Calculated properties

When an ordered monolayer of the alkyne C14H26 (R-C≡CH → RCC* + ½ H2, R = dodecyl) on pristine (111) facet of Cu (coverage 4.55 molecules nm⁻², 1 per surface cell) is calculated with r²SCAN+rVV10 on rev-vdW-DF2 geometries (remark: this kind of calculation missed its lab check; such changes were mostly too negative), the work function change upon coating is -2.11 eV.
When an ordered monolayer of the amine C8H19N (R-NH2 → RNH2*, R = octyl) on bare monoclinic HfO2(001) (3.79 molecules per nm², 1 per cell) is calculated with optB88-vdW on rev-vdW-DF2 geometries (remark: this kind of calculation missed its lab check; such changes were mostly too negative), the vacuum level shift ΔE_vac on coating, excluding band bending is -2.51 eV.